InSbSe₃ (R3m, no. 160) by PET-OMAD-S (machine-learned potential) => lowest ω_opt(Γ) (< 0 if imaginary) 56.32 1/cm
Al₄TeSe₂S (P3m1, no. 156) by MACE-MPA-0+D3(BJ) (machine-learned potential) => lowest ω_opt(Γ) (< 0 if imaginary) 23.47 1/cm
KPb₂PCl₂ (P6̄m2, no. 187), external pressure of 4 GPa by PET-MAD-S 1.6 (machine-learned potential) => lowest ω_opt(Γ) (< 0 if imaginary) 47.67 1/cm
Hg₆SeS₂Te₃ (P31m, no. 157), at the lattice parameters of Cd₆SeS₂Te₃ by GGA-PBEsol => lowest ω_opt(Γ) (< 0 if imaginary) 13.41 1/cm